Simulation summary

With PBEsol, we obtain for Sn substituting for Ti in ZrTiN2 [R-3m] (1 in 7) an average DOS within approximately ±0.4 eV of the Fermi level of 0.365 states/eV per atom. With PBEsol, we obtain for a (10-10)-oriented surface of hexagonal MnSb (7.1 Å slab) (remark: doubtful: it includes the strain energy of another functional's geometry) a specific surface energy of 1.06 J/m2. Calculations on a (010)-oriented surface of MoWGeSi3 [Amm2, No. 38] (6.8 Å slab) with r2SCAN yield a theoretical energy gap of 0.00 eV. With LDA, we obtain for a (11-20)-oriented surface of CoMn [P-6m2, No. 187] (8.5 Å slab) (remark: doubtful) an average DOS within approximately ±0.2 eV of the Fermi level of 1.925 states/eV per atom. Calculations on CrMoCN [P-6m2] with r2SCAN yield a compression modulus of 361 GPa. Calculations on cubic SnRb2I6 with PBEsol yield a D_calc of 4.640 g cm⁻³, an average nearest-neighbour interatomic distance of 3.130 angstrom, a lattice parameter a of 11.46 angstrom and an average nearest-neighbor distance around Rb (CN = 12) of 4.051 angstrom. Experiment gives it a = 11.6 Å (K2PtCl6 type). With TPSS, we obtain for a Pb_Br^{0} center in HPbOBr [Pnma, No. 62] (32-atom host supercell) a M_tot per cell of 3 μ_B and a largest on-site spin moment of 1.204 μ_B. Calculations on a (11-20)-oriented surface of ZrHf [P-6m2, No. 187] (9.6 Å slab) with PBEsol yield an E_vac − E_F of 3.17 eV. With r2SCAN, we obtain for a Si_C center in TiHf2CN2 [P3m1, No. 156] (site fraction 1/4) a lattice parameter a of 3.234 angstrom, a cell length c of 7.769 angstrom, a mean dopant–neighbour distance over the 6 closest atoms of 2.409 angstrom and a ΔV/V (per-atom volumes) of 4.799 %. With PBEsol, we obtain for a B_C center (site 2 of 2) in Ta2HfC3 [Immm, No. 71] (16.7% B doping) an average DOS within approximately ±0.4 eV of the Fermi level of 0.271 states/eV per atom. Calculations on vanadium substituting for Ti (site 1 of 2) in Ti3HfO8 [C222, No. 21] (site fraction 1/9) with r2SCAN (remark: doubtful: it includes the strain energy of another functional's geometry) yield a substitution energy E_sub of 2.46 eV. With PBE, we obtain for a (101)-oriented surface of KCs [P4/mmm, No. 123] (11.7 Å slab) (remark: doubtful: it includes the strain energy of another functional's geometry) a specific surface energy of 0.08 J/m2. With r2SCAN, we obtain for a (001)-oriented surface of face-centered cubic Au (12.4 Å slab) a theoretical energy gap of 0.00 eV. Experiment gives bulk Au (Fm-3m) a band gap of 0 eV (a metal, no gap). With LAK, we obtain for an As_S center in CaNa4CS [P-6m2, No. 187] (site fraction 1/4) an average DOS within approximately ±0.4 eV of the Fermi level of 0.223 states/eV per atom. Calculations on the (111) surface of bcc Fe [Im-3m] (4.1 Å film) with PET-OMat-S (machine-learned potential) yield a specific surface energy of 2.74 J/m2. In experiments on Fe (α (bcc), Im-3m), the mean surface energy is 2.2 J/m². With PBE+D3(BJ), we obtain for a (11-20)-oriented surface of ZnGaInO4 [R3m, No. 160] (6.6 Å slab) an E_vac − E_VBM of 6.38 eV. Calculations on a (10-11)-oriented surface of In2Na [P6/mmm, No. 191] (8.3 Å slab) with PBE+D3 yield an average DOS within approximately ±0.2 eV of the Fermi level of 0.503 states/eV per atom. Calculations on TaWCO [P3m1] with PBE yield a lattice parameter a of 3.031 angstrom, a cell length c of 6.477 angstrom, a D_calc of 12.66 g cm⁻³, an average nearest-neighbour interatomic distance of 2.049 angstrom and a shortest interatomic distance d_min of 2.030 angstrom. Calculations on a (110)-oriented surface of AlGaInP3 [C222_1, No. 20] (15.9 Å slab) with PBEsol yield an average nearest-neighbour interatomic distance of 2.374 angstrom, a slab thickness d between the centres of the outermost atoms of 15.24 angstrom and a shortest interatomic distance d_min of 2.294 angstrom. With PBEsol, we obtain for a V_Si^{0} center (site 6 of 7) in Ge5Si7 [P3m1, No. 156] (36-atom host supercell) a mean outward relaxation of the nearest neighbours around the defect of -0.554 angstrom and a maximum atomic displacement in the host lattice of 2.117 angstrom. With LDA, we obtain for ScInN2 [P4/mmm] a lattice parameter a of 3.194 angstrom, a cell length c of 4.569 angstrom, a D_calc of 6.691 g cm⁻³, an average nearest-neighbour interatomic distance of 2.258 angstrom and a shortest interatomic distance d_min of 2.258 angstrom. Calculations on Sn2S3Te [Ima2, No. 46] with LAK yield an average DOS within approximately ±0.4 eV of the Fermi level of 0.105 states/eV per atom. Calculations on a (010)-oriented surface of baddeleyite-type HfO2 (5.2 Å slab) with PBEsol yield a theoretical energy gap of 2.01 eV. In experiments on bulk HfO2 (monoclinic, P21/c), the band gap is 5.8 eV. Calculations on a sheet of 2H-TaS2 [P63/mmc] (5 layers) with LDA yield an average DOS within approximately ±0.2 eV of the Fermi level of 0.760 states/eV per atom.